First-principles data

one-shot HSE06 on r2SCAN+rVV10 orbitals and geometries gives a free-standing (101) film of 6 cation layers cut from anatase (I41/amd) TiO2 (2×1 cell, bare, doped with 1 Y for Ti and 1 interstitial H per 39 Å² cell, dopants in the outermost cation layer) (remark: the same calculation in r2SCAN+rVV10 missed its lab check) a segregation energy relative to the middle of the film (negative = favorable) of -0.712 eV per Y.
PBEsol on r2SCAN geometries predicts that a Ta_i center in molybdenum phosphide [#187] (remark: not checked against measurements; it pushes an atom of Mo off its site) has a solution energy of Ta relative to bulk Ta of 7.07 eV.
r2SCAN+rVV10 predicts that the etch step H(g) → H (on its neighbour O), with none of the surface's bonds parted, though O-Si is stretched to 2.3 Å (the first reaction of H• near the Si-O back bond of (*O)2(*S)SiF; S in place of one of the site's O neighbours) on α-cristobalite SiO2(101) with 4.9 ≡Si-OH per nm² (one OH per surface Si bearing it) (1.63 nm² surface cell) has a Bader charge of the reacting O atom at the transition state of -1.56 e and a Bader charge of the reacting H atom at the transition state of 0.27 e.
binary-encounter-Bethe (BEB) theory on G0W0 levels//ωB97X-D3(BJ) predicts that gaseous RhI4 (name: rhodium tetraiodide) (remark: not checked against measurements) has a 10 eV total electron ionisation (EI) cross-section of 0.839 Å², a 12 eV total electron ionisation (EI) cross-section of 3.75 Å², a 15 eV total electron ionisation (EI) cross-section of 9.13 Å², a 20 eV total electron ionisation (EI) cross-section of 15.9 Å², a 30 eV total electron ionisation (EI) cross-section of 23.7 Å² and a 50 eV total electron ionisation (EI) cross-section of 28.0 Å².
B3LYP-D4/C-PCM predicts that the intermediate in the aqueous cleavage of the Zr-N bond of ZrF3-NH2 (a cluster model of the oxidised surface of a nitride of Zr) by F⁻ (3 further explicit waters, etchant at 1 mol/L, a path on which the metal first binds the new group; at this point: with the bond whole and a new group other than water on the metal) has a r(Zr–N_leaving) of 2.411 Å, a length of the new Zr-O bond of 1.967 Å and an angle of the new bond relative to the bond to the leaving group of 178 degrees.
harmonic transition-state theory on rev-vdW-DF2 gives Nb(CH3)3Cl2(a) → Nb(CH3)3Cl(a) + Cl(a) on Si-terminated NbSi2(10-12) predosed to a coverage of 9.8 H atoms/nm² (surface cell area 1.53 nm²) (remark: this method missed its lab check on clean surfaces' barriers; the saddle has no imaginary mode on a rigid slab; the surface itself rearranges; the layer rearranges into a higher form than its reference, and a lower one may exist; may be too fast, as any rise to the separated fragments isn't counted) a log10 of the probability of reaction per impinging gas molecule at 300 °C, provided the layer does not block it of -3.6.
HSE06 on r2SCAN geometries predicts that a Zn atom (bonded to 4 O and 1 H; to 4 O without the defect; 1.79 Å from the defect) at interstitial H (charge -1; as H on metal; nearest metals Zn at 1.6 Å, Zn at 1.8 Å, Ga at 3.1 Å, Ga at 3.1 Å and Zn at 3.3 Å) in amorphous GaZnO_x (Ga/Zn = 1/1) (remark: such values missed their lab check; a learned potential made the glass; usually not the lowest form at this charge) has a ⁶⁷Zn quadrupole coupling C_Q (eQV_zz/h) of 5.1 MHz.
r2SCAN with semicore states gives an O atom (bonded to 3 Ga at 1.82 to 1.99 Å) in amorphous InGaO_x (In/Ga = 1/5) (pristine, quenched model 6) (remark: such values missed their lab check; a learned potential made the glass) a ¹⁷O C_Q of 5.39 MHz.